Calculated properties

C10H8ClCuN2S (space group P-1, triclinic); r²SCAN+rVV10 (remark: without LO-TO splitting); ω_max(Γ) 3226 cm-1